DFT results

formula & symmetry & experimental value & functional & result \\
\hline
TaRu & Pnma, No. 62 & TaRu (L1_0, P4/mmm): density 14.83 g/cm³ & r²SCAN & theoretical density 14.68 g/cm^3; mean nearest-neighbour distance 2.566 Å; unit-cell edge length a 5.357 Å; lattice parameter b 4.433 Å; c lattice constant 5.375 Å; ⟨d$_{NN}$⟩ (Ru site, 12-fold coordination) 2.833 Å \\
RbKCaO$_{2}$ & I4mm, No. 107 & - & r²SCAN & theoretical density 2.623 g/cm^3; mean nearest-neighbour distance 2.370 Å; unit-cell edge length a 4.020 Å; c lattice constant 15.41 Å; ⟨d$_{NN}$⟩ (Ca site, 2-fold coordination) 2.090 Å \\
ZnIn$_{2}$S$_{2}$TeSe & P1, No. 1 & - & r²SCAN & theoretical density 4.866 g/cm^3; mean nearest-neighbour distance 2.454 Å; unit-cell edge length a 5.679 Å; lattice parameter b 5.813 Å; c lattice constant 6.979 Å; average distance from Se to its 3 nearest neighbors 2.569 Å \\
ordered Ba$_{0.5}$Sr$_{0.5}$SnN$_{2}$ & I$\bar{4}$, No. 82 & - & r²SCAN & theoretical density 6.041 g/cm^3; mean nearest-neighbour distance 2.224 Å; unit-cell edge length a 6.024 Å; c lattice constant 7.853 Å; average distance from Ba to its 4 nearest neighbors 2.720 Å; average distance from Sr to its 4 nearest neighbors 2.613 Å \\